Computed values

With r²SCAN+SOC, we obtain for Y4ScCu5 (P4/mmm) (remark: doubtful: it includes the strain energy of another functional's geometry) a heat of formation of -0.24 eV atom⁻¹.
With hybrid DFT (HSE06), we obtain for BaN3Br (P21/m) a heat of formation of -0.87 eV atom⁻¹.
Calculations on Sc4AsSe3 (I4/mmm) with PET-OMat-S (machine-learned potential) yield a heat of formation of -1.56 eV atom⁻¹.
Calculations on As1 P1 Sb1 Y3 (C2/m, monoclinic) with BEEF-vdW (remark: doubtful: it includes the strain energy of another functional's geometry) yield a heat of formation of -1.40 eV atom⁻¹.
Calculations on Al3 Au1 Ir2 Zr3 (P6̄2m, hexagonal) with BEEF-vdW (remark: doubtful: it includes the strain energy of another functional's geometry) yield a heat of formation of -0.79 eV atom⁻¹.
With MACE-MPA-0 (machine-learned potential), we obtain for Fe3Pt6MnNi2 (C2/m) (remark: not the ground state) a heat of formation of -0.23 eV atom⁻¹.
With DFT (PBEsol), we obtain for Cl6 Hf1 Rb2 (R3̄, rhombohedral) a heat of formation of -2.07 eV atom⁻¹.
With DFT (PBEsol), we obtain for F1 Fr1 O2 Se1 (P2₁/m, monoclinic) a heat of formation of -1.56 eV atom⁻¹.
With mBEEF, we obtain for In2 Pd1 Pt2 Sn1 Y3 (Amm2, orthorhombic) (remark: doubtful: it includes the strain energy of another functional's geometry) a heat of formation of -1.15 eV atom⁻¹.
Calculations on Ge1 Sb1 Sc1 Te4 (Cm, monoclinic) with MACE-MPA-0 (machine-learned potential) yield a heat of formation of -0.43 eV atom⁻¹.
Calculations on Cs1 Na1 S2 Zn1 (C2/c, monoclinic) with SCAN (remark: doubtful: it includes the strain energy of another functional's geometry) yield a heat of formation of -1.23 eV atom⁻¹.
Calculations on CrBO4 (I-4) with WC (remark: doubtful: it includes the strain energy of another functional's geometry) yield a heat of formation of -1.96 eV atom⁻¹.
With DFT (r2SCAN), we obtain for Hg2Zn3CdS2Se4 (P1) a heat of formation of -0.65 eV atom⁻¹.
Calculations on C2 In12 N1 P3 (P1, triclinic) with DFT (r2SCAN) yield a heat of formation of 0.24 eV atom⁻¹.
Calculations on Np2O2IBr (Imma) with rev-vdW-DF2 yield a heat of formation of -2.35 eV atom⁻¹.
Calculations on Ti5CrN6 (C2/m) with PET-OMat-S (machine-learned potential) (remark: not the ground state) yield a heat of formation of -1.55 eV atom⁻¹.
Calculations on Ga1 In1 Y1 (P6̄2m, hexagonal) with PET-OMAD-S (machine-learned potential) yield a heat of formation of -0.57 eV atom⁻¹.
With MS-B86bl, we obtain for As1 Ga2 In1 N2 (Imm2, orthorhombic) (remark: doubtful: it includes the strain energy of another functional's geometry) a heat of formation of 0.04 eV atom⁻¹.
With DFT (LDA), we obtain for a 2D sheet of Re2 S1 Se2 Te1 (P1̄, triclinic) (1 layer) (remark: doubtful: it includes the strain energy of another functional's geometry) a heat of formation of -0.39 eV atom⁻¹.
Experiment gives FeSi (P213) a formation enthalpy of -78.659 kJ/mol (298 K). Calculations on FeSi (Pm-3m) with r²SCAN+rVV10 (remark: doubtful: it includes the strain energy of another functional's geometry) yield a heat of formation of -0.31 eV atom⁻¹.
With hybrid DFT (HSE06), we obtain for Co4 Ni1 Pt4 (I4/mmm, tetragonal) (remark: doubtful: it includes the strain energy of another functional's geometry) a heat of formation of -0.21 eV atom⁻¹.
With DFT (r2SCAN), we obtain for Mg3Y2CuAu (Amm2) a heat of formation of -0.35 eV atom⁻¹.
Calculations on Al3 B1 Ga1 N5 (Cm, monoclinic) with PBEsol+D3 (remark: doubtful: it includes the strain energy of another functional's geometry) yield a heat of formation of -1.35 eV atom⁻¹.
Calculations on Ge3 O8 V1 (Immm, orthorhombic) with DFT (PBEsol) yield a heat of formation of -1.94 eV atom⁻¹.